Simulation summary

At the r²SCAN level, Zn2SnO4 (P4122) with W on 25% of the Sn sites (3.1×10²¹ cm⁻³) (periodic array of neutral dopants, at the undoped r2SCAN lattice, no spin-orbit coupling) (remark: the same calculation in HSE06 missed its lab check; dopant states pin the Fermi level, so the carrier count is an estimate) shows a c-axis optical effective mass of the undoped host at the same electron density in the rigid-band approximation of 0.320 m_0 and an optical effective mass perpendicular to the c axis (undoped host, rigid bands, same electron concentration) of 0.314 m_0.
At the TASK on r2SCAN+rVV10 geometries level, R3m γ-InSe with 6.25% As_Se (As concentration 1.1×10²¹ cm⁻³) (bulk layered crystal, periodic neutral dopants, site beside 3 In (lower half of its layer, along z), undoped r2SCAN+rVV10 lattice, site symmetry 3m, no SOC) (remark: the same calculation in HSE06 missed its lab check; another form is close in energy, and other methods may prefer it) shows a hole optical effective mass along c from the rigid bands of the pristine host at equal carrier density of 0.356 m_0 and an optical effective mass perpendicular to the c axis of the undoped host in the rigid-band approximation at the same hole concentration of 1.32 m_0.